First-principles data

| Formula | System | Functional | Remark | Work function of the uncoated surface [eV] |
|---|---|---|---|---|
| clean W(110) | ordered monolayer of the carboxylic acid C12H22O2 (R-COOH → RCOO* + ½ H2, R = undec-10-enyl), molecules packed at 3.54 per nm², 1 to a cell | BEEF-vdW on rev-vdW-DF2 geometries | not checked against measurements | 5.06 |